{"formula": "triclinic Ba₃Sr₃Ca₈", "sg": "P1̄", "case": "neutral barium vacancy (next to 2 Ba, 6 Ca and 4 Sr), 28-atom cell, from the pure elements", "xc": "r2SCAN", "E_form [eV]": 1.03}
{"formula": "VMn2Zn", "sg": "P4/mmm", "case": "(110) surface, 8.2 Å film", "xc": "LDA", "remark": "doubtful: it includes the strain energy of another functional's geometry", "γ_surf [J m-2]": 3.00}
{"formula": "monoclinic Au₈Ag₃", "sg": "C2/m", "case": "(1 0 0) surface plane, 8.8 Å film", "xc": "r2SCAN", "density of electronic states g(E) within roughly 0.2 eV on either side of the Fermi level [states/eV per atom]": 0.288}
{"formula": "orthorhombic TiIrGe", "sg": "Pnma", "case": "neutral iridium vacancy, 24-atom cell, from the pure elements", "xc": "PBEsol", "E_form [eV]": 1.63}